At the rev-vdW-DF2 with HSE06 band edges level, interstitial Cu in InAl3As4 in P-43m (an ordered alloy, with the pure elements as reservoirs) (remark: a lower state may be missing; not checked against measurements) shows a formation energy (E_F = E_g/2) of 1.37 eV and a most stable charge state with the Fermi level at midgap of 1 e. According to DFT-HSE06, Zn on Ba's site in rhombohedral BaTiO3 in R3m (remark: the carriers may be the host's own; a charge may not be stable) has an upper limit of the stable charge-state range of 4 e. At the DFT-r2SCAN level, a near-interface V_As plus H for Al₂O₃ on As-terminated In₀.₅Ga₀.₅As(001) (1.1 Å into the In0.5Ga0.5As from interface 1, the upper As-terminated (001) face of In0.5Ga0.5As against Al2O3) (remark: one site in one model; one charge is only metastable; the same calculation in HSE06 missed its lab check) shows a (+2/+1) charge transition level above the VBM of In₀.₅Ga₀.₅As of 0.49 eV. At the DFT-r2SCAN level, C on Si's site near the interface of SiO2 on the polar faces of 4H-SiC (1.7 Å into the amorphous SiO2 from interface 1, the Si face, (0001), of 4H-SiC against SiO2, at a site bonded to 4 O, Fermi level at the VBM of 4H-SiC, against graphite and Si) (remark: one site in one model; not checked against measurements) shows an E_f (q = 0) of 6.14 eV. At the rev-vdW-DF2 level, atomic B adsorbed on Ir(211) precovered with 14.6 F per nm² (1.09 nm² cell) (remark: the layer rearranges into a lower form than its reference; an adsorbed state may be short-lived; the layer has a lower arrangement that the search missed) shows a q_ads (Bader) of 0.41 e and a work function shift upon adsorption of 0.07 eV. According to CCSD(T)//ωB97X-D3(BJ), the gas-phase dissociation PdCpH → PdH + Cp (remark: not checked against measurements) has a ΔE_diss(0 K) of 2.23 eV. At the r2SCAN with semicore states level, an O atom (bonded to 3 Ga at 1.84 to 1.99 Å) in amorphous gallium-zinc oxide (5:1 Ga:Zn) (defect-free, quenched sample 4) (remark: such values missed their lab check; a learned potential made the glass) shows a ¹⁷O quadrupolar coupling constant C_Q of 5.40 MHz. According to LAK on r2SCAN geometries, a Ga atom (bonded to 4 O; 1.63 Å from the defect) at an O vacancy (charge +2; the missing O was bonded to 2 Ga and 1 Zn; nearest metals Ga at 1.6 Å, Ga at 2.0 Å, Zn at 2.0 Å, Zn at 3.0 Å and Zn at 3.4 Å) in amorphous gallium-zinc oxide (1:1 Ga:Zn) (remark: such values missed their lab check; a learned potential made the glass; includes a lasting rearrangement of the glass) has a nuclear quadrupole coupling constant C_Q of ⁷¹Ga of 15.8 MHz. At the transition-state theory on r2SCAN+rVV10 level, the reaction In(CH3)2* → InCH3* + CH3* (decomposition of an adsorbed fragment; the group's CH3 moves to a surface In atom that is three or more bonds from its site, and its In atom bonds to a surface N atom that is two bonds from its site) at two bonded surface atoms (In-H and N-In(CH3)2) on InN (101̄0) surface, otherwise clean (1.61 nm² cell) (remark: this method missed its lab check on barriers; the surface rearranged as it relaxed) shows a log10(k/s⁻¹) from the start of the reaction path at 400 °C of 10.7, a log10(k/s⁻¹) from the start of the reaction path at 550 °C of 10.9 and a log10(k/s⁻¹) from the start of the reaction path at 700 °C of 11.1. At the PBEsol ΔSCF on r2SCAN+rVV10 geometries level, a Cl atom (bonded to Hf of the surface) of reacted HfCl4 (split into Cl3Hf (on Hf and O) and Cl (on Hf)) on pristine am-HfO₂ surface (coverage 0.84 per nm²) (remark: its lab check passed, but had no case like this; one small patch, and a learned potential made the glass; other products may be lower) shows a binding energy E_b of the chlorine 2p3/2 level with respect to the vacuum level of the surface without adsorbates (calibrated to one measured line) of 203.18 eV. According to optB88-vdW on rev-vdW-DF2 geometries, an ordered monolayer of the phosphonic acid C11H23O3P (R-PO(OH)2 → RPO3H* + ½ H2, R = undec-10-enyl) on bare Ta(110) (remark: not checked against measurements; a small difference, which magnifies errors) has an incremental reaction energy per added molecule (3.72 → 4.35 nm⁻², negative if exothermic) of -4.3 eV and an incremental reaction energy per added molecule (4.35 → 5.21 nm⁻², negative if exothermic) of -3.0 eV. According to r2SCAN with half a core hole, an O atom (neighbours Ga at 1.85 Å (which has 5 O), Ga at 1.87 Å (5 O), Ga at 1.99 Å (5 O)) in amorphous In-Ga-Zn-O (In:Ga:Zn = 1:4:1) (defect-free, quenched sample 5, 1 eV broadening, energy scale calibrated to ZnO's measured peak) (remark: not checked against measurements; a learned potential made the glass) has an O K-edge XANES peak height (absolute cross section, peak 1 of 3) of 1.03 Mb, an absolute height of the 2nd of 3 peaks in the oxygen K-edge absorption spectrum of 1.28 Mb and a σ_peak (O K-edge XAS, peak 3 of 3) of 1.01 Mb. According to r2SCAN with half a core hole, the mean spectrum of 48 random O atoms in amorphous In-Ga-Zn-O (In:Ga:Zn = 1:1:4) (defect-free, 1 eV broadening, energy scale calibrated to ZnO's measured peak) (remark: not checked against measurements; a learned potential made the glass) has a height of the only peak in the O K-edge absorption cross-section of 1.06 Mb. At the r2SCAN+rVV10 with HSE06 band edges level, a P interstitial defect (Pᵢ) in Bi₃SbTe₆ in No. 166 (an ordered alloy) (remark: a lower state may be missing; spin-orbit coupling matters here, and is left out; this method missed its lab check) shows a trap level E_t − E_v (3+/+) of 0.34 eV, a trap depth E_c − E_t (3+/+) of 0.35 eV, a trap level E_t − E_v (+/-) of 0.36 eV and a trap depth E_c − E_t (+/-) of 0.34 eV. According to RPBE//rev-vdW-DF2, an adlayer of N(CH3)2 on Al-terminated NiAl(100) (1.0 nm² cell) (remark: not checked against measurements; a forced packing, past saturation) has a coverage-dependent average formation energy per adsorbate, θ = 7.0 nm⁻², relative to CH₄, NH₃ and H₂ in the gas phase of 3.34 eV. According to DD-RSH-CAM, a Co interstitial defect (Coᵢ) in molybdenite (MoS₂) in No. 194 (remark: a lower state may be missing; less sure for a partly filled d or f shell; this method missed its lab check) has a trap depth E_c − E_t (2+/+) of 0.73 eV. At the PBEsol on r2SCAN+rVV10 geometries level, a Wulff-shaped particle of α-PbO2-type (Pbcn) GeO2 (with water at a chemical potential of -1.5 eV from a free molecule's energy at 0 K, from bulk and surface energies alone) (remark: the same calculation in r2SCAN+rVV10 missed its lab check; rough under about 2 nm) shows an equivalent sphere diameter below which it is more stable than the rutile (P42/mnm) phase (at that phase's density) of 0.56 nm. At the HSE06 at r2SCAN's lattice level, the B-H pair (B_{In}–Hᵢ) in InP (charge +1, C3v symmetry, local vibrational mode: the 2nd highest of 10, 2-fold degenerate) shows a harmonic vibrational frequency (64-site supercell, single k-point) of 653 cm⁻¹. According to HSE06-D3(BJ)//r2SCAN+rVV10 with a CCSD(T) cluster correction, the reaction SiCl2(g) + CH3* → CH2(SiHCl2)* (insertion in a surface bond) at a surface Si atom on otherwise H-terminated 4H-SiC(112̄0) (a neighbouring C bears H, 1.07 nm² cell) (remark: not checked against measurements) has an adsorption energy prior to reaction (negative values indicate binding) of -0.66 eV and an energy change on forming the product from the separated reactants of -1.92 eV. At the DFT-r2SCAN level, BaO₃Zr in No. 221 (cubic perovskite structure, in tension along [111], other stresses relaxed) (remark: not checked against measurements; approximate; only a few wavevectors were tested) shows an ideal strength (true stress, limited by phonon instability) of 14.3 GPa and a relative elongation ΔL/L_0 at the first loss of stability of 6.9 %. According to dielectric-dependent r2SCAN hybrid on r2SCAN geometries, Cd_Al at the Al core of the 30° Shockley partial dislocation in AlSb in No. 216 (Burgers vector 1/6⟨112⟩, line along ⟨110⟩, glide plane (111), core structure: glide set, with its core atoms paired along the line, one defect per 17.5 Å of line) (remark: the same calculation in r2SCAN missed its lab check in Si; includes the potential of a charged line, which depends on the cell) has an E_b to the dislocation (q = -1, E_b > 0 attractive) of 0.11 eV. According to DFT-r2SCAN, heavily tin-doped GaAs (F-43m, 1.4×10²¹ dopant atoms/cm³ on 6.25% of the arsenic sites) (periodic array of neutral dopants, at the undoped r2SCAN lattice, no spin-orbit coupling) (remark: not checked against measurements) has a host-core-aligned shift of the valence band maximum (VBM) with doping of 0.346 eV, an unfolded weight at the valence band edge E_v of 81 %, a fraction of the valence band edge state on tin of 15 %, a CBM energy of the doped crystal relative to the pristine CBM, after alignment at the host cores of 0.174 eV, a spectral weight retained by the conduction band edge of 89 % and a Sn character at the bottom of the conduction band of 1.4 %. At the RPBE ΔSCF on r2SCAN+rVV10 geometries level, a surface Rh atom (bonded to 9 Rh, and to N of the adsorbate; 0.1 Å above the adsorbate-free surface's top heavy atom) beside intact adsorbed HNEtMe on pristine rhodium (111) substrate (coverage 1.01 per nm²) (remark: its lab check passed, but had no case like this) shows a Rh 3d5/2 BE (vs. E_F, one-point calibration to experiment) of 307.10 eV and a Rh 3d5/2 relative binding energy (substrate line set to zero) of -0.12 eV. At the r2SCAN+rVV10 level, Lu-doped wurtzite GaN with Lu on 33.3% of cation sites ((0001) film at +2% biaxial strain, one quasi-random Ga32Lu16N48 cell) shows an average volume per cation of 26.14 Å³, an axial ratio c/a of 1.503, a mean dimensionless internal parameter, u of 0.3976 and a σ_∥ (mean in-plane stress, tensile positive) of 5.0 GPa.